Calculated properties

- gas-phase dissociation WO2Me⁺ → W(O)Me + O⁺: ωB97M-V//ωB97X-D3(BJ) (remark: not checked against measurements) energy of dissociation at 0 K 12.38 eV